Calculated properties

Task: estimate the r2SCAN ΔSCF on r2SCAN+rVV10 geometries result for a C atom (bonded to 2 O, and to O of the surface) of intact adsorbed CO2 on hydroxylated (0001) slab of wurtzite ZnO (bridging OH: 5.6 nm⁻²) (adsorbate coverage of 0.92 per nm²) (remark: not checked against measurements; the slab has an unscreened polarization field; a bond of the surface opens).
Answer: ΔBE_initial(C 1s) vs. C bonded to 2 O in CO2(g) -2.42 eV

Q: What does r2SCAN ΔSCF on r2SCAN+rVV10 geometries give for a C atom (in a molecule with no bond to the surface; bonded to O and 2 C) of intact adsorbed acetone on OH- and H-passivated Si(100)-2×1 (one of each per dimer, OH lining one side of the row and H the other) (adsorbate coverage of 0.85 per nm²) (remark: not checked against measurements; the surface is metastable, as it has a lower form; at best metastable, as a reacted form is lower)?
A: The initial-state part of the C 1s shift (relative to C bonded to O and 2 C in gaseous acetone) is 1.54 eV.

Task: estimate the r2SCAN ΔSCF on r2SCAN+rVV10 geometries result for a C atom (in C9H21O3Ti; bonded to 3 H and C; one of 6 alike) of the adsorbed product of the step O-H* + Ti(OiPr)4 → O-Ti(OiPr)3* + iPrOH on hydroxylated α-Al2O3(0001), with 15.3 bridging OH per nm² (coverage 0.73 per nm²) (remark: not checked against measurements; the product may have lower forms).
Answer: initial-state part of the C 1s shift (relative to C bonded to 3 H and C in gaseous Ti(OiPr)4) -0.44 eV